First-principles data

Task: estimate the PBE result for InGa3Sb4 (R3m).
Answer: bulk modulus K 42 GPa

Task: estimate the r2SCAN result for Na2H3CO4F (P2_1/m) ((010)-plane biaxial strain: -1%).
Answer: energy relative to the unstrained structure 0.953 meV per atom and half-trace of the in-plane stress tensor (compression negative) -1.244 GPa

Task: estimate the PBE result for AlVC2 (R3m) (remark: without LO-TO splitting).
Answer: highest optical phonon frequency at Γ 805 cm⁻¹

Q: What does PBEsol give for TiSiO4 (F-43m)?
A: The crystal density is 1.880 g/cm3 and the mean distance to the closest neighbouring atom is 1.655 Å.

Q: What does PBE+D3(BJ) give for NbSn3S8 (P-6m2)?
A: The crystal density is 4.641 g/cm3, the mean distance to the closest neighbouring atom is 2.580 Å, the lattice constant a is 3.518 Å, the c-axis length is 23.55 Å and the average nearest-neighbor distance at the 3-coordinate S site is 2.580 Å.

Task: estimate the PET-OMAD-S (machine-learned potential) result for BiSe (F-43m) (remark: doubtful: it includes the strain energy of another functional's geometry).
Answer: relative energy vs. the P-3m1 polymorph 480.9 meV per atom

Task: estimate the PBE result for Be3La2P4 (P-6m2).
Answer: V/N 22 Å³/atom

Task: estimate the PBE result for Zn2SSe (R-3m).
Answer: D(E) averaged from about 0.2 eV below to about 0.2 eV above EF 0.215 states/eV per atom and Fermi-surface average of vF 3.821 10⁵ m/s